Simulation summary

hexagonal Ga3Pu [P63/mmc], Pb-on-Ga substitution (Pb_Ga), 1 out of 18 / MS1 (remark: not the ground state; doubtful: it includes the strain energy of another functional's geometry) / substitution energy E_sub: 0.9 eV
tetragonal Cd3MgPo4 [I-42m], Ag-on-Mg substitution (Ag_Mg), 1 out of 4 / TPSS (remark: doubtful: it includes the strain energy of another functional's geometry) / substitution energy E_sub: 2.0 eV
tetragonal Ga4BAs5 [I-4], Se-on-As substitution (Se_As) (next to 4 Ga), 1 out of 15 / PET-OMAD-S (machine-learned potential) / substitution energy E_sub: -0.3 eV
Rh3Bi2S2 [I213], P substituting for S, 1 in 8 / DFT-PBEsol / substitution energy E_sub: 0.4 eV